Simulation summary

With HSE06 hybrid DFT, we obtain for C on Si's site next to interstitial H in alpha-quartz SiO2 (space group P3221) (net spin 0 μB at charge +1 and 1 μB at charge 0, in a metastable form at charge +1) (remark: it has rearranged away from the named sites; one charge is never the lowest (negative U); such values missed their lab check) a relaxation energy (charge +1, from the geometry of charge 0) of 2.75 eV and a relaxation energy (charge 0, from the geometry of charge +1) of 2.04 eV.

With PBEsol on HSE06 geometries, we obtain for an N dangling bond (backed by three Al) (charge +1; spin moment 2 μB; 1.3 Å into the Al0.25Ga0.75N from the interface at the N face (000-1) of Al0.25Ga0.75N; nearest its centre are N at 0.0 Å, Al at 1.9 Å and Al at 1.9 Å) in a stack of Al2O3/Al0.25Ga0.75N(0001) (remark: atoms' shifts narrowly missed their lab check; one small model of the interface; the glass has partly ordered) an initial-state N 1s binding-energy shift caused by the defect (one atom 3.2 Å from the defect's centre, the 3rd highest in value of 3 sorts there) of 0.20 eV, an initial-state N 1s binding-energy shift caused by the defect (mean over 2 atoms 3.2 Å from the defect's centre, the 2nd highest in value of 3 sorts there) of 0.30 eV, an initial-state N 1s binding-energy shift caused by the defect (one atom 3.2 Å from the defect's centre, the highest in value of 3 sorts there) of 1.23 eV, an initial-state O 1s binding-energy shift caused by the defect (one atom 3.3 Å from the defect's centre) of 0.13 eV, an initial-state O 1s binding-energy shift caused by the defect (one atom 3.5 Å from the defect's centre) of 0.17 eV and an initial-state O 1s binding-energy shift caused by the defect (one atom 3.6 Å from the defect's centre) of 0.81 eV.

With r²SCAN-D4/SMD//B3LYP-D4, we obtain for the aqueous cleavage of the Si-O bond of Si(CH2CH2CF3)(CH3)2-OSiH3 (a cluster model of a silylated oxide or low-k film) by water (3 further explicit waters, in pure water, an alternative to the lowest path found, direct path with no adduct) (remark: this method missed its lab check) a Gibbs energy barrier at 25 °C (largest rise from the reactants or any minimum reached first) of 134.6 kJ/mol.

Calculations on the band of the scissor of SiH2 bonded to two O (one mode per cell) at the reacting site after the step O-H* + O-SiH2(NEt2)* → (O)2SiH2* + HNEt2 (earlier: SiH2(NEt2)2 binds at O-H and loses NEt2 as HNEt2) on a-InGaZnO4 (6.9 OH/nm²) (1.2 nm² surface cell) with r²SCAN+rVV10 (remark: such values missed their lab check in r2SCAN+rVV10; one small patch, and a learned potential made the glass; the product may have lower forms) yield a harmonic wavenumber of 996 cm-1 and a harmonic wavenumber with D in place of H of 723 cm-1.

Calculations on a V_N–F complex near the Si3N4/polar GaN interface (depth 1.2 Å in a-Si3N4 from interface 1 with the Ga face (0001) of GaN) with HSE06 hybrid DFT (remark: one site in one model) yield a net spin moment (charge state +2) of 0.00 μB, a length of the F atom's shortest bond, to Si (charge state +2) of 1.676 Å and an intrinsic atomic orbital (IAO) charge of the F atom (charge state +2) of -0.47 e.

Calculations on an O atom (bonded to 3 Ga; 2.13 Å from the defect) at an O vacancy with two H 4.0 and 5.8 Å away (charge +2; as one H on metal and a hydroxyl; the missing O was bonded to 3 Ga; the metals nearest to the vacant site are Ga at 2.1 Å, Ga at 2.2 Å, Ga at 2.6 Å, Ga at 2.8 Å and Ga at 3.0 Å) in amorphous indium-gallium oxide (1:5 In:Ga) with HSE06 on r²SCAN geometries (remark: such values missed their lab check; a learned potential made the glass; includes a lasting rearrangement of the glass) yield a quadrupole coupling C_Q of ¹⁷O of 3.96 MHz.

Calculations on cyclo[CH2CH2CH2CH2CH2] adsorbed on Al/Cu-terminated η2-CuAl(001) (axes b < c < a) with rev-vdW-DF2 yield a longest C-C bond length within the adsorbate of 1.55 Å.

With ωB97M-V//r²SCAN+rVV10, we obtain for atomic N adsorbed on GaN(0001), with three Cl for every four top Ga atoms (coverage 0.95 per nm²) (remark: not checked against measurements; the slab has an unscreened polarization field; at best metastable, as a reacted form is lower in r2SCAN+rVV10; a bond of the surface opens) an adsorption energy (negative if bound) of -1.55 eV and an adsorption energy (against half a free N2 molecule) of 3.46 eV.

Calculations on a nearest-neighbor Sb_Ge–Sn_Ge pair in diamond-cubic Ge (space group Fd-3m) (at the experimental lattice parameters, charge state +1) with r2SCAN meta-GGA (remark: such values missed their lab check; one k-point can split like atoms by about 0.3 eV) yield an initial-state Ge 2p binding-energy shift from the perfect crystal (mean over 3 atoms 3.2 Å from the defect's centre) of 0.10 eV, an initial-state Ge 2p binding-energy shift from the perfect crystal (mean over 3 atoms 3.3 Å from the defect's centre) of 0.43 eV, an initial-state Ge 2p binding-energy shift from the perfect crystal (mean over 6 atoms 4.2 Å from the defect's centre) of 0.25 eV, an initial-state Ge 2p binding-energy shift from the perfect crystal (mean over 3 atoms 5.1 Å from the defect's centre, the lower in value of 2 sorts there) of 0.15 eV and an initial-state Ge 2p binding-energy shift from the perfect crystal (mean over 3 atoms 5.1 Å from the defect's centre, the higher in value of 2 sorts there) of 0.21 eV.

Calculations on a Ga atom (bonded to 3 N at 1.91 to 1.93 Å and 1 F at 1.91 Å; bonded to the added F; 1.1 Å into the GaN from the interface at the Ga face (0001) of GaN) at an O vacancy with added 2 F (charge 0; 0.7 Å into the amorphous Al2O3 from the interface at the Ga face (0001) of GaN) in a stack of Al2O3/GaN(0001) with HSE06 ΔSCF (remark: atoms' shifts narrowly missed their lab check; one small model of the interface; the glass has partly ordered) yield a core-level Ga 2p binding-energy shift (relative to the same atom without the defect) of 0.50 eV.

Calculations on a freestanding 2.93-nm-thick (010)-oriented thin film of Si2 Ti1 (space group Cmcm) (atomic layers: 21, termination: Si on Ti (both faces), unrelaxed first interlayer spacing: 1.99 Å, temperature: 300 K, current direction: [001]) with PBEsol on rescaled r²SCAN geometries (remark: not checked against measurements) yield a ballistic conductance per width of 16.6 G₀/nm, a ballistic conductance per cross-sectional area of 0.442 ×10¹⁵ S/m², a ratio to the bulk's ballistic conductance per area of 1.15 and a ratio to the bulk's conductivity (at the same constant relaxation time) of 1.00.

With rev-vdW-DF2, we obtain for an ordered monolayer of the carboxylic acid C11H5F17O2 (R-COOH → RCOO* + ½ H2, R = 1H,1H,2H,2H-perfluorodecyl) on bare (111)-oriented gold surface (grafting density 2.75 molecules/nm², 1 per simulation cell) (remark: not checked against measurements; without the herringbone reconstruction) a reaction energy per molecule (from the uncoated surface and the gas, negative if favourable) of -0.31 eV, a reaction energy per area (from the uncoated surface and the gas, negative if favourable) of -0.9 eV/nm² and a work function of the uncoated surface of 5.47 eV.

With r²SCAN on HSE06 geometries, we obtain for a nearest-neighbor N_O–P_Si pair in Hf1 O4 Si1 (space group I41/amd) (charge -1, spin 1/2, about C1 symmetry, nucleus: P with 3 O at 1.55 to 1.58 Å and 1 N at 1.56 Å, part of the defect, 3.65 Å from the atom with the most spin) (remark: this charge is never the stable one; the isotropic part lacks core polarization) an isotropic ³¹P hyperfine coupling a of 8.65 MHz and an axial ³¹P hyperfine coupling b (A∥ = a + 2b) of 4.72 MHz.

Calculations on the band of the Mo-O stretch of O bonded to C and three Mo (mixed with the skeletal bend at Mo bonded to 10 Mo and O; the lower in wavenumber of 2 such; one mode per cell) at the reacting site before the step OMe* + H* → MeOH (earlier: MeOH dissociates at a bond to H) on Mo(110) with no preadsorbed species (1.1 nm² surface cell) with GGA-PBEsol (remark: such values missed their lab check in r2SCAN+rVV10) yield a harmonic wavenumber of 320 cm-1.

Calculations on the second transition state in the aqueous cleavage of the Si-O bond of Si(OSiH3)(CH3)2-OSiH3 (a cluster model of a low-k organosilicate) by H3PO4 with H3O⁺ (3 further explicit waters, etchant at 1 mol/L, its parts already together, associative path; at this point: Si-O breaks and H transfer) with B3LYP-D4/C-PCM yield a Si-O distance (bond to the leaving group) of 2.230 Å and a magnitude of the imaginary frequency of 43 cm-1.

Calculations on the band of the Zn-O stretch of OH bonded to Zn (4 modes per cell) on hydroxylated WZ ZnO(10-10) (per nm²: 3.0 terminal OH, 3.0 μ-OH, 3.0 H2O) (1.3 nm² surface cell) with r²SCAN+rVV10 (remark: such values missed their lab check in r2SCAN+rVV10) yield a harmonic wavenumber (intensity-weighted mean) of 482 cm-1 and a harmonic wavenumber with D in place of H of 465 cm-1.